DFT results

Within ωB97X-D3(BJ), the transition state of the gas-phase reaction Mo(MeCp)(CO)2(NO) + SiH(OSiH3)3 → MoH(CO)2(NO) + Si(OSiH3)3(cyclo[C(CH3)CHCHCHCH]) (singlet path; second reactant: a molecular model of a hydride; surface modeled: silica) is found to have a Mo-C distance (breaking bond) of 2.40 Å, a Mo-C Mayer bond order (breaking bond) of 1.07, a Si-H distance (breaking bond) of 1.59 Å, a Si-H Mayer bond order (breaking bond) of 0.48, a Mo-H distance (forming bond) of 1.82 Å and a Mo-H Mayer bond order (forming bond) of 0.41. Within ωB97X-D3(BJ), the reactant complex of the gas-phase ligand exchange MoH2(EtCp)2 + AlH3 → MoH3(EtCp) + AlH2(EtCp) (spin singlet) is found to have a Mo-C distance (bond that the reaction breaks) of 2.25 Å, a Mo-C Mayer bond order (bond that the reaction breaks) of 2.46, a Al-H distance (bond that the reaction breaks) of 1.61 Å, a Al-H Mayer bond order (bond that the reaction breaks) of 0.90, a Mo-H distance (bond that the reaction forms) of 3.62 Å and a Mo-H Mayer bond order (bond that the reaction forms) of 0.00. Within ωB97X-D3(BJ), the transition state of the gas-phase ligand exchange MoCp2Cl2 + AlH3 → MoHCpCl2 + AlH2Cp (singlet PES, step 1/2) is found to have a Mo-C distance (bond that the reaction breaks) of 2.22 Å, a Mo-C Mayer bond order (bond that the reaction breaks) of 1.99, a Al-H distance (bond that the reaction breaks) of 1.57 Å, a Al-H Mayer bond order (bond that the reaction breaks) of 0.81, a Mo-H distance (bond that the reaction forms) of 2.62 Å and a Mo-H Mayer bond order (bond that the reaction forms) of 0.14. the transition state of the gas-phase protolysis Mo(CH2CHCH2)4 + N2H4 → Mo(CH2CHCH2)3(NH2NH) + CH3CHCH2 (singlet path) was studied in ωB97X-D3(BJ), where its Mo-C distance (breaking bond) equals 2.71 Å, its Mo-C Mayer bond order (breaking bond) equals 0.61, its H-N distance (breaking bond) equals 1.37 Å, its H-N Mayer bond order (breaking bond) equals 0.33, its Mo-N distance (forming bond) equals 2.18 Å and its Mo-N Mayer bond order (forming bond) equals 0.67.